Computed values

1. LuAlB₂O₆ (space group R-3, #148), Al-site Zn (ZnAl), substitution level 1/4: HSE calculated largest eigenvalue gap in the neighborhood of the Fermi level 6.810 eV, calculated highest occupied to lowest unoccupied eigenvalue gap 0.000 eV, net spin magnetisation per cell 1 μB, largest local magnetic moment (spin contribution) 0.093 μB
2. gadolinium sesquioxide, thin (0001)-oriented layer, ≈12 Å thick, O → S substitution at the outermost O sites: GGA-PBEsol largest local magnetic moment (spin contribution) 6.780 μB
3. Sn₃Ge₄Si₃ (space group Imm2, #44), Sn-site B (BSn) (site 2 of 3), substitution level 1/9: GGA-PBEsol ΔE_sub 0.56 eV
4. Fe2B (space group I4/mcm), Cu substituting for Fe, 1 in 16: GGA-PBEsol electronic DOS in a window of about ±0.4 eV centered on the Fermi energy 0.854 states/eV per atom, spin polarisation in the vicinity of the Fermi level -10.35 %, net spin magnetisation per cell 24.49 μB, largest local magnetic moment (spin contribution) 1.804 μB
5. Au₂In₃Sb (space group P-4m2, #115): GGA-PBEsol elastic stiffness coefficient c33 99.71 GPa, elastic stiffness coefficient c44 15.54 GPa, polycrystalline Poisson's ratio ν (Hill average) 0.396
6. LaCo₂P₂ (1 0 0) surface (space group P4/nmm, #129), film thickness 8.0 Å: GGA-PBEsol specific surface energy 1.42 J m⁻²
7. FeCoPd₂ (space group I4/mmm, #139): PBEsol+SOC electronic DOS in a window of about ±0.2 eV centered on the Fermi energy 0.773 states/eV per atom, largest local magnetic moment (spin contribution) 2.974 μB, maximum absolute site-resolved orbital moment m_orb 0.097 μB
8. Y2TiPt3Al4 (space group P-4m2), neutral Ti-on-Al antisite (site 1 of 3), 30-atom cell: r²SCAN avg. 1NN radial relaxation around the defect (+ outward, − inward) 0.005 Å, largest host-atom relaxation distance 0.050 Å
9. Ni₂AgIn₂, thin (0001)-oriented layer, around 10 Å in thickness, indices relative to the ordered structure's axes, outermost In exchanged for Bi: WC WF 4.07 eV
10. Rh2Pt7 (space group P-31m), Ni substituting for Pt (next to 6 Pt and 6 Rh), 1 in 21: r²SCAN lattice parameter a 4.783 Å, cell parameter along the c axis 6.772 Å, avg. dopant–NN distance (12 neighbors) 2.716 Å, relative change in mean atomic volume -0.290 %
11. PtAl3 (space group Pnma), (100) surface, 6.8 Å film: HSE12s electronic DOS in a window of about ±0.2 eV centered on the Fermi energy 0.133 states/eV per atom
12. Au₃In₄Bi₃ (space group P3m1, #156): HSE (remark: doubtful: it includes the strain energy of another functional's geometry) ΔEf -0.04 eV atom⁻¹